Computed values

Q: What does LAK + Boltzmann transport with a constant mean free path give for IrSn4 (space group I41/acd) (r2SCAN structure) (remark: the same calculation in r2SCAN missed its lab check)?
A: The Hall carrier concentration nH at 295 K (from the magnitude of the mean RH) is 1.43 ×10²² cm⁻³ and the Hall mobility at 295 K normalized to a 1 nm mean free path is 1.88 cm2/V·s.

Q: What does r2SCAN + Boltzmann transport with a constant mean free path give for tetragonal LaIrGe (space group I41md, tetragonal) (cell and coordinates from the r²SCAN meta-GGA) (remark: this method missed its lab check; the bands' parts of the mean Hall coefficient nearly cancel, so unequal scattering could change even its sign)?
A: The Hall carrier concentration nH at 295 K (from the magnitude of the mean RH) is 3.16 ×10²² cm⁻³ and the Hall mobility at 295 K normalized to a 1 nm mean free path is 0.555 cm2/V·s.

Q: What does LAK + Boltzmann transport with a constant mean free path give for hexagonal MgNi6Si6 (space group P6/mmm, hexagonal) (cell and coordinates from the r²SCAN meta-GGA) (remark: the same calculation in r2SCAN missed its lab check; so anisotropic that a polycrystal's value can lie far from the mean)?
A: The Hall carrier concentration nH at 295 K (from the magnitude of the mean RH) is 2.24 ×10²² cm⁻³ and the Hall mobility at 295 K normalized to a 1 nm mean free path is 1.86 cm2/V·s.

Task: estimate the r2SCAN + Boltzmann transport with a constant mean free path result for orthorhombic TaRuTe4 (space group Pmn21, orthorhombic) (r²SCAN geometry, a < b < c setting) (remark: this method missed its lab check; without dispersion, so weakly bound layers or chains may lie too far apart; so anisotropic that a polycrystal's value can lie far from the mean).
Answer: Hall carrier concentration nH at 295 K (from the magnitude of the mean RH) 0.342 ×10²² cm⁻³ and Hall mobility at 295 K normalized to a 1 nm mean free path 3.66 cm2/V·s

Task: estimate the r2SCAN with spin–orbit coupling + Boltzmann transport with a constant mean free path result for D024 TiPt3 (space group P63/mmc, hexagonal) (cell and coordinates from the r²SCAN meta-GGA) (remark: the same calculation in r2SCAN missed its lab check).
Answer: Hall carrier concentration nH at 295 K (from the magnitude of the mean RH) 0.227 ×10²² cm⁻³ and Hall mobility at 295 K normalized to a 1 nm mean free path 3.30 cm2/V·s

Q: What does r2SCAN + Boltzmann transport with a constant mean free path give for Hf2PdH2 (space group I4/mmm) (r2SCAN structure) (remark: this method missed its lab check)?
A: The Hall carrier concentration nH at 295 K (from the magnitude of the mean RH) is 6.89 ×10²² cm⁻³ and the Hall mobility at 295 K normalized to a 1 nm mean free path is 1.07 cm2/V·s.

Task: estimate the PBEsol + Boltzmann transport with a constant mean free path result for V2GaC MAX phase (cell and coordinates from the r²SCAN meta-GGA) (remark: the same calculation in r2SCAN missed its lab check).
Answer: Hall carrier concentration nH at 295 K (from the magnitude of the mean RH) 4.95 ×10²² cm⁻³ and Hall mobility at 295 K normalized to a 1 nm mean free path 1.07 cm2/V·s

Q: What does r2SCAN + Boltzmann transport with a constant mean free path give for orthorhombic FeAl6 (space group Cmcm, orthorhombic) (r²SCAN geometry, b < a < c setting) (remark: this method missed its lab check; the bands' parts of the mean Hall coefficient nearly cancel, so unequal scattering could change even its sign; so anisotropic that a polycrystal's value can lie far from the mean)?
A: The Hall carrier concentration nH at 295 K (from the magnitude of the mean RH) is 3.87 ×10²² cm⁻³ and the Hall mobility at 295 K normalized to a 1 nm mean free path is 0.715 cm2/V·s.

Q: What does LAK + Boltzmann transport with a constant mean free path give for cubic Pt3Bi2Se2 (space group I213, cubic) (cell and coordinates from the r²SCAN meta-GGA) (remark: the same calculation in r2SCAN missed its lab check)?
A: The Hall carrier concentration nH at 295 K (from the magnitude of the mean RH) is 3.38 ×10²² cm⁻³ and the Hall mobility at 295 K normalized to a 1 nm mean free path is 0.565 cm2/V·s.

Q: What does HSE06 + Boltzmann transport with a constant mean free path give for tetragonal Hf2Ni2Sn (space group P4/mbm, tetragonal) (cell and coordinates from the r²SCAN meta-GGA) (remark: the same calculation in r2SCAN missed its lab check; so anisotropic that a polycrystal's value can lie far from the mean)?
A: The Hall carrier concentration nH at 295 K (from the magnitude of the mean RH) is 0.793 ×10²² cm⁻³ and the Hall mobility at 295 K normalized to a 1 nm mean free path is 4.38 cm2/V·s.

Task: estimate the r2SCAN with spin–orbit coupling + Boltzmann transport with a constant mean free path result for orthorhombic La3Tl5 (space group Cmcm, orthorhombic) (r²SCAN geometry, b < a < c setting) (remark: the same calculation in r2SCAN missed its lab check).
Answer: Hall carrier concentration nH at 295 K (from the magnitude of the mean RH) 1.13 ×10²² cm⁻³ and Hall mobility at 295 K normalized to a 1 nm mean free path 1.41 cm2/V·s

Task: estimate the HSE06 + Boltzmann transport with a constant mean free path result for hexagonal Zr5Pb3Te (space group P63/mcm, hexagonal) (cell and coordinates from the r²SCAN meta-GGA) (remark: the same calculation in r2SCAN missed its lab check).
Answer: Hall carrier concentration nH at 295 K (from the magnitude of the mean RH) 1.14 ×10²² cm⁻³ and Hall mobility at 295 K normalized to a 1 nm mean free path 1.18 cm2/V·s